crystal  space group  system  functional  remark  valence band maximum below the vacuum level [eV]
(112̄0) Al₅PAsSb₃ surface  R3m  6.3 Å film  LDA  -  5.12
(110) half-Heusler LiZnAs surface  F4̄3m  16.6 Å film  r²SCAN  -  4.12
RbCrSe2  P-3m1  (11-20) surface, 5.7 Å film  r²SCAN  -  3.60
(010) GaAlB₂P₄ surface  Cm  8.7 Å film  optB88-vdW  -  5.69
Cs2Te3  Immm  (100) surface, 4.4 Å film  r²SCAN  -  3.57
InGeS₃  C2/m  2D sheet, 2 layers  r2SCAN+D3(BJ)  -  5.86
(101̄0) CsMgI₃ surface  P6₃/mmc  21.1 Å film  PBEsol  -  5.28
HfMo2O8  P-3m1  sheet, 1 layer  rev-vdW-DF2  -  8.99
(010) Ba₂ThCu₂Se₅ surface  C2/m  4.2 Å film  PBEsol  -  4.43
(100) SrTe₃ surface  P4̄2₁m  7.8 Å film  r²SCAN  -  5.43
TiSn₂S₆  P3̄1m  2D sheet, 1 layer  r2SCAN+D3(BJ)  -  7.05
(112̄0) GaAl₃As₂Sb₂ surface  P3m1  6.3 Å film  PBEsol  -  5.09
In3GaPAs3  P3m1  (11-20) surface, 10.5 Å film  HSE06  -  5.45
(112̄0) B₄P₃As surface  P3m1  6.5 Å film  r²SCAN  -  5.77
KBr3  P-1  (001) surface, 14.0 Å film  WC  -  5.92
(100) SrSnS₂ surface  P2₁/m  4.2 Å film  r²SCAN  -  4.57
CuAlSe2  P42/m  (101) surface, 4.2 Å film  r2SCAN+D3(BJ)  -  5.37
(100) FrNa₂AsS₄ surface  I4̄2m  14.4 Å film  HSE06  -  6.23
(001) Rb₃AuSn₄ surface  Pmmn  13.1 Å film  r²SCAN  -  3.06
(010) Ag₂SnSe₃ surface  Cmc2₁  11.0 Å film  PBEsol  -  5.38
SrLaAgSTe2  Cmcm  (010) surface, 14.4 Å film  HISS  -  4.38
(100) CdZn₄O₅ surface  I4̄  11.0 Å film  WC  -  5.81
SnPtS₂Se₂  -  neutral V(Se) center (next to 1 Pt and 2 Sn) in a sheet, 36-atom cell  PBEsol  doubtful  5.37
(110) BaSiF₆ surface  Fm3̄m  12.1 Å film  PBEsol  -  7.54
(001) Sr₂NbN₃ surface  C2/c  18.7 Å film  r2SCAN+SOC  -  4.09
Pd2TeSe6  P-31m  (0001) surface, 4.8 Å film  MVS  -  5.59
(112̄0) SrTiF₆ surface  R3̄m  7.2 Å film  r²SCAN  -  9.93
(110) InGaNAs surface  Pmc2₁  13.2 Å film  r2SCAN+D4  -  5.31
(110) SnSSe surface  F4̄3m  9.4 Å film  WC  -  5.53
Ba6PtS5  C2/m  (010) surface, 6.7 Å film  r²SCAN  -  3.65
(100) BeHgZn₃Te₅ surface  Imm2  8.5 Å film  N12  -  4.74
Sn5SSe4  C2/m  (100) surface, 12.1 Å film  PBEsol  doubtful: the cells may differ in a second way, such as a distortion that only some of them made, so their differences needn't come from the stated change  4.77